Calculated properties

With HISS, we obtain for RuPtO4 in Cmmm, no. 65 (+2.4% isotropic strain within the (001) plane) (remark: doubtful: the run may have ended in a false, metastable or unconverged electronic or spin state) a lowest optical phonon at the zone centre (negative if imaginary) of -987.6 cm⁻¹. With HSE06+BSE, we obtain for KBrF6 in R-3m, no. 166 a binding energy of the lowest direct exciton of 2.789 eV and an energy of the lowest bright exciton of 2.491 eV.